r2SCAN+rVV10 gives a surface Si atom (bonded to 3 Si, and to Al of the adsorbate; level with the adsorbate-free surface's top heavy atom) beside the adsorbed product of the step Si-H* + AlMe3 → Si-AlMe2* + CH4 on Si(100)-(2×1):H with H–Si–Si–H dimers (adsorbed at a surface density of 0.85 × 10¹⁴ per cm²) (remark: the product may have lower forms) a shortest bond length Si-Si of 2.36 Å, a longest bond length Si-Si of 2.42 Å and a bond length Si-Al (to the adsorbate) of 2.45 Å.

r2SCAN on HSE06 geometries gives Zn on Si's site in beta-Si3N4 in P63/m (charge -1, spin 1/2, about Cs symmetry, nucleus: Si with 4 N at 1.72 to 1.74 Å, 1.74 Å from the atom with the most spin, mean of 2 alike) a net spin on the atom (in its Voronoi cell) of 0.002 electrons.

PBEsol ΔSCF on r2SCAN+rVV10 geometries gives a surface Ga atom (bonded to 3 O, and to O of the adsorbate; 1.1 Å below the adsorbate-free surface's top heavy atom) beside the adsorbed product of the step O-GaMe2* + H2O → O-GaMe(OH)* + CH4 (earlier: GaMe3 binds at O-H and loses Me as CH4) on amorphous InGaZnO<sub>4</sub> surface with OH at an areal density of 6.9 nm⁻² (adsorbed at a surface density of 0.86 × 10¹⁴ per cm²) (remark: its lab check passed, but had no case like this; one small patch, and a learned potential made the glass; the surface is metastable, as it has a lower form; its calibration, in a metal, may not carry over; the product may have lower forms) a core-level Ga 2p3/2 binding energy (from the vacuum level of the adsorbate-free surface, calibrated to one measured line) of 1122.28 eV.

B3LYP-D4/C-PCM with no outer waters gives aqueous [In(H3SiO4)2(H2O)4]⁺ (octahedral, singlet, ligand bound by 2 O, protonated at O ×6; ligand, in any protonation state: silicate) a shortest bond length from In to the ligand's O of 2.078 Å, a longest bond length from In to the ligand's O of 2.087 Å, a shortest bond length from In to water of 2.238 Å and a longest bond length from In to water of 2.301 Å.